DFT results

[HSE06 (partly with r²SCAN force constants) + T-matrix and Boltzmann transport] 4H-SiC (P63mc), F on C's site, 4H polytype, hexagonal (h) C site, charge +1, F relaxed off the site, no free-carrier scattering, 1e20 defects/cm³, averaged over directions (remark: the same calculation in r2SCAN missed its lab check on dopants that give free carriers; the defect's scattering is probably a little low; from a small supercell, whose images affect the defect strongly): lattice thermal conductivity suppression (1 − κ_L/κ_L,0) at 300 K = 64 %, increase in inverse thermal conductivity at 300 K = 3.8 m K/kW
[PBEsol (partly with r²SCAN force constants) + T-matrix and Boltzmann transport] boron nitride (BN) (#216), As_N, charge q = 0, n_def = 1×10²⁰ cm⁻³ (remark: the same calculation in r2SCAN missed its lab check): lattice thermal conductivity suppression (1 − κ_L/κ_L,0) at 300 K = 60 %, increase in inverse thermal conductivity at 300 K = 1.7 m K/kW
[PBEsol (partly with r²SCAN force constants) + T-matrix and Boltzmann transport] zincblende aluminum antimonide, As_Sb, charge q = 0, n_def = 1×10²⁰ cm⁻³ (remark: the same calculation in r2SCAN missed its lab check): lattice thermal conductivity suppression (1 − κ_L/κ_L,0) at 300 K = 24 %, increase in inverse thermal conductivity at 300 K = 7.8 m K/kW
[HSE06 (partly with r²SCAN force constants) + T-matrix and Boltzmann transport] diamond cubic silicon, Ag_i, defect charge +1, concentration 1e20 cm⁻³, carrier-phonon scattering not included (remark: the same calculation in r2SCAN missed its lab check on dopants that give free carriers): lattice thermal conductivity suppression (1 − κ_L/κ_L,0) at 300 K = 62 %, increase in inverse thermal conductivity at 300 K = 9.3 m K/kW
[r²SCAN + T-matrix and Boltzmann transport] wurtzite InN (P63mc), Zn on In's site, charge -1, no free-carrier scattering, 1e20 defects/cm³, averaged over directions (remark: this method missed its lab check on dopants that give free carriers; the defect's scattering is probably a little low): lattice thermal conductivity suppression (1 − κ_L/κ_L,0) at 300 K = 26 %, increase in inverse thermal conductivity at 300 K = 3.0 m K/kW
[HSE06 (partly with r²SCAN force constants) + T-matrix and Boltzmann transport] indium gallium zinc oxide (ZnInGaO4) (#160), Ta_Ga, modeled as ordered, 1 x 10^20 defects per cm^3 of charge +2, ignoring phonon scattering by free carriers, mean over all directions (remark: the same calculation in r2SCAN missed its lab check on dopants that give free carriers; the defect's scattering is probably a little low; the real, disordered material conducts heat much less well; probably a little high, from the phonon mesh): lattice thermal conductivity suppression (1 − κ_L/κ_L,0) at 300 K = 20 %, increase in inverse thermal conductivity at 300 K = 9.6 m K/kW
[HSE06 (partly with r²SCAN force constants) + T-matrix and Boltzmann transport] carbon (C) (#227), Cl_i, defect charge +1, concentration 1e20 cm⁻³, carrier-phonon scattering not included (remark: the same calculation in r2SCAN missed its lab check on dopants that give free carriers; from a small supercell, whose images affect the defect strongly): lattice thermal conductivity suppression (1 − κ_L/κ_L,0) at 300 K = 78 %, increase in inverse thermal conductivity at 300 K = 1.4 m K/kW
[r²SCAN + T-matrix and Boltzmann transport] zinc-blende GaAs (F-43m), Er on Ga's site, neutral, 1e20 defects/cm³ (remark: this method missed its lab check): lattice thermal conductivity suppression (1 − κ_L/κ_L,0) at 300 K = 53 %, increase in inverse thermal conductivity at 300 K = 26 m K/kW
[r²SCAN + T-matrix and Boltzmann transport] c-boron phosphide, O_P, defect charge -1, O in a relaxed off-site position, scattering by free carriers excluded, 1e20 defects per cm³ (remark: this method missed its lab check on dopants that give free carriers): lattice thermal conductivity suppression (1 − κ_L/κ_L,0) at 300 K = 67 %, increase in inverse thermal conductivity at 300 K = 4.3 m K/kW
[r²SCAN + T-matrix and Boltzmann transport] zinc-blende GeSi (F-43m), interstitial Zn, ordered model, neutral, 1e20 defects/cm³ (remark: this method missed its lab check; the real, disordered material conducts heat much less well): lattice thermal conductivity suppression (1 − κ_L/κ_L,0) at 300 K = 62 %, increase in inverse thermal conductivity at 300 K = 13 m K/kW
[PBEsol (partly with r²SCAN force constants) + T-matrix and Boltzmann transport] 3C-gallium(III) phosphide, O_P, defect charge +1, concentration 1e20 cm⁻³, carrier-phonon scattering not included (remark: the same calculation in r2SCAN missed its lab check on dopants that give free carriers; the defect's scattering is probably a little low; rough, as an atom is too loosely held to be harmonic): lattice thermal conductivity suppression (1 − κ_L/κ_L,0) at 300 K = 69 %, increase in inverse thermal conductivity at 300 K = 23 m K/kW
[PBEsol (partly with r²SCAN force constants) + T-matrix and Boltzmann transport] zincblende indium(III) phosphide, H_P, defect charge +2, H in a relaxed off-site position, scattering by free carriers excluded, 1e20 defects per cm³ (remark: the same calculation in r2SCAN missed its lab check on dopants that give free carriers; the defect's scattering is probably a little low): lattice thermal conductivity suppression (1 − κ_L/κ_L,0) at 300 K = 75 %, increase in inverse thermal conductivity at 300 K = 59 m K/kW
[PBEsol (partly with r²SCAN force constants) + T-matrix and Boltzmann transport] zincblende aluminum arsenide, Co_Al, q = -1, S = 3/2, without phonon–carrier scattering, n_def = 1×10²⁰ cm⁻³ (remark: the same calculation in r2SCAN missed its lab check on dopants that give free carriers; the defect's scattering is probably a little low; leaves out scattering by the defect's spin or reorientation): lattice thermal conductivity suppression (1 − κ_L/κ_L,0) at 300 K = 28 %, increase in inverse thermal conductivity at 300 K = 5.4 m K/kW
[r²SCAN + T-matrix and Boltzmann transport] c-boron arsenide, Cu_i, defect charge +1, concentration 1e20 cm⁻³, carrier-phonon scattering not included (remark: this method missed its lab check on dopants that give free carriers): lattice thermal conductivity suppression (1 − κ_L/κ_L,0) at 300 K = 89 %, increase in inverse thermal conductivity at 300 K = 5.5 m K/kW
[PBEsol (partly with r²SCAN force constants) + T-matrix and Boltzmann transport] alpha-gallium(III) oxide, gallium monovacancy (V_Ga), direction-averaged, q = -3, n_def = 1e20 cm⁻³, carrier-phonon scattering not included (remark: the same calculation in r2SCAN missed its lab check on dopants that give free carriers; the defect's scattering is probably a little low; the change in the bonds probably reaches beyond the atoms calculated; a lower structure may have been missed; this charge state may not be the stable one): lattice thermal conductivity suppression (1 − κ_L/κ_L,0) at 300 K = 19 %, increase in inverse thermal conductivity at 300 K = 15 m K/kW
[PBEsol (partly with r²SCAN force constants) + T-matrix and Boltzmann transport] bixbyite In2O3 (Ia-3), As on In's site, S6-symmetric In site, charge +2, no free-carrier scattering, 1e20 defects/cm³ (remark: the same calculation in r2SCAN missed its lab check on dopants that give free carriers; the defect's scattering is probably a little low): lattice thermal conductivity suppression (1 − κ_L/κ_L,0) at 300 K = 7.9 %, increase in inverse thermal conductivity at 300 K = 6.7 m K/kW